First-principles data

Crystal & Symmetry & Case & Functional & Remark & Calculated band gap Eg [eV] & experiment \\
\hline
trigonal Ta3MoN2 & P3m1 & - & vdW-DF-cx & - & 0.00 & - \\
orthorhombic Nb2Cr2CN2 & Imm2 & - & WC & - & 0.00 & - \\
Ti3Cr2C2N3 & I4mm & at 12 GPa & HSE06 & - & 0.00 & - \\
monoclinic Zn6SSe2Te3 & Pm & -1.5% isotropic strain within the (001) plane & HSE06@PBE & - & 1.85 & - \\
tetragonal TiIr2Ga & I4/mmm & -3% uniaxial deformation along [001], cell otherwise fixed & HSE12s & - & 0.00 & - \\
hexagonal TaC2 & P6/mmm & - & LDA+SOC & - & 0.00 & - \\
La3ScPt4 & P4/mmm & on the lattice of Ca3ScPt4 & LDA (VWN) & - & 0.00 & - \\
rhombohedral Ti3VCrN5 & R3m & -1% isotropic strain within the (0001) plane & PBEsol+DMFT & - & 0.00 & - \\
C12H4Br4O2 & P21/c & - & HSE06+D3(BJ) & - & 1.60 & - \\
orthorhombic RuNi3Ge2Si2 & Amm2 & +2% uniaxial deformation along [010] & PBEsol & - & 0.00 & - \\
CO2-III & - & - & rev-vdW-DF2 & - & 6.38 & - \\
CaInF6 & Fm-3m & +3% biaxial strain in the (001) plane & r²SCAN & - & 0.00 & - \\
UNTe & P4/nmm & - & LDA & doubtful: it relaxed to a cell whose proportions differ from the given one's by over 8% & 0.00 & - \\
Sc6MnZnN2 & R32 & - & M06-SX & - & 0.00 & - \\
monoclinic ordered BaZnSe1.5S0.5 & Pm & - & GLLB-SC & - & 4.27 & - \\
triclinic C4H12Sb10S8 & P-1 & at p = 2 GPa & r2SCANh & doubtful: differences from other cells or methods may come from unequal k-meshes, smearings or other settings & 1.40 & - \\
Mo2CrSi6 & C222 & - & MN12-SX & - & 0.70 & - \\
monoclinic Ag3Bi2 & C2/m & - & HSE06 & - & 0.00 & - \\
tetragonal Ba4CuAgAu2O8 & I4/mmm & at p = 2.5 GPa & HSE06 & - & 0.00 & - \\
rhombohedral CsBrF6 & R-3m & +3% uniaxial deformation along [0001] & HSE06 & - & 5.25 & - \\
tetragonal Rb2TeAt6 & I4/m & - & DD-RSH-CAM & - & 1.94 & - \\
Xe & Fmmm & - & GW (G0W0@PBEsol) & - & 9.50 & Xe (solid): band gap 9.28 eV (Wannier exciton series limit, exciton absorption spectra) \\
C14H4Br6N4 & P-1 & - & DD-RSH-CAM & - & 4.33 & - \\
triclinic C12H10Cl2HgN2O4 & P-1 & -1.5% isotropic strain within the (001) plane & LDA & - & 2.08 & - \\
LaMnGe & P4/nmm & -1% uniaxial strain along [001] & PBEsol+DMFT & - & 0.00 & - \\
Y4PdNi2Zn & R-3m & - & r2SCAN+rVV10 & - & 0.00 & - \\
monoclinic Na3TaF8 & C2/c & at p = 2 GPa & HSE06 & - & 6.71 & - \\
hexagonal FeCo4Pt & P6/mmm & +1.5% shear deformation between [0001] and [11-20] & HSE06 & - & 0.00 & - \\
trigonal W2MoSe4Te2 & P3m1 & (0001) biaxial strain, ε∥ = +1.5%, ε⊥ = 0 & rev-vdW-DF2 & - & 0.75 & - \\
CaRhO3 & Cmcm & - & HSE06 & - & 0.00 & - \\
In2Ga3As2Sb3 & R3m & +1.6% biaxial strain in the (0001) plane, other dimensions held & HSE06 & - & 0.00 & - \\
AlN & - & +2.25% shear deformation between [11-20] and [1-100] & GLLB-SC & - & 6.54 & unstrained AlN (wurtzite, P63mc): band gap 6.2 eV (300 K, direct) \\